First-principles data

At the r2SCAN meta-GGA level, Ca2Pt6AsP (Pmmn) shows an average volume per atom of 19.0 A^3/atom.

At the r2SCAN+rVV10 level, K4HCl3 (Cmmm) shows an average volume per atom of 28.8 A^3/atom.

At the r2SCAN+rVV10 level, monoclinic Rb₃La₂UTe₆ (rubidium lanthanum uranium telluride) (C2/m) shows an average volume per atom of 40.0 A^3/atom.

At the r2SCAN meta-GGA level, tetragonal Y₅IrCu₄ intermetallic (P4/mmm) shows an average volume per atom of 20.7 A^3/atom.